First-principles data

MACE-MPA-0 (machine-learned potential) run on orthorhombic Ga4Al2Co5 (Imm2) finished: transverse speed of sound in a polycrystal = 3.333 km/s, elastic Debye temperature = 474.8 K
HSE run on stannite-type SnHgCu2Se4 finished: calculated widest gap near the Fermi level = 0.292 eV, calculated gap between filled and empty levels = 0.292 eV; vs measured: band gap = 0.17 eV (stannite, 300 K, direct)
HSE run on orthorhombic Sn3GeO8 (010) surface (Immm), 9.9 Å thick film finished: mean distance to the nearest neighbour = 1.930 Å, distance between the film's outermost nuclei = 9.323 Å, shortest distance between two atoms = 1.815 Å
HSE run on trigonal Sn2Zr4CN (11-20) surface (P-3m1), 5.0 Å thick film finished: calculated band gap = 0.00 eV
HISS run on trigonal ZnVSrF6 (11-20) surface (P312), 5.4 Å thick film finished: largest spin moment on one atom = 2.364 μB
GGA-PBEsol run on ScAg2Zn (P4mm), (110) surface, 7.0 Å film finished: surface energy = 1.12 J/m2
PBEsol+DMFT run on rhombohedral Al4NiCo2Rh (R-3m), substitutional Pb impurity at the Al site (8-fold site), 6.25% Pb doping finished: largest lasting moment of a d shell in the paramagnet = 0.397 μB, largest instantaneous moment of a d shell = 1.369 μB
optB86b-vdW run on tetragonal ZnMoNb2 (110) surface (P4/mmm), 6.9 Å thick film finished: work function = 4.75 eV